Simulation summary

Calculations on the reaction O-H* + SiMe2Cl2 → O-SiMe2Cl* + HCl (first ligand exchange) on amorphous SiO2 with 4.1 OH per nm² (1.45 nm² cell) with r2SCAN+rVV10 (remark: one patch of a glass that a learned potential made) yield a length of the new Si-O bond in the product of 1.67 Å and a length of the new H-O bond in the product of 0.97 Å.
Calculations on the reaction O-H* + SiH2(NEt2)2 → O-SiH2(NEt2)* + HNEt2 (first ligand exchange) on hydroxylated monoclinic HfO2(001), with 7.6 bridging OH per nm² (cell area 1.06 nm²) with r2SCAN+rVV10 yield a length of the new Si-O bond in the product of 1.95 Å.
Calculations on the etch step (*N)2(*NH)SiH + H2O(g) → (*N)2(*NH)Si(OH) + H2(g) (H2O replacing H) on β-Si3N4(0001) with 6.0 Si-H and 6.0 NH per nm² (1.50 nm² cell) with r2SCAN+rVV10 yield a length of the new Si-O bond in the product of 1.66 Å.
With r2SCAN+rVV10, we obtain for the reaction O-H* + Si2Cl6 → O-Si(SiCl3)Cl2* + HCl (first ligand exchange; SiCl3 = trichlorosilyl) on 4H-SiC(0001), with one OH on each top Si atom (0.98 nm² cell) (remark: on the hexagonally stacked one of this polytype's two terraces) a length of the new Si-O bond in the product of 1.61 Å and a length of the new H-O bond in the product of 0.97 Å.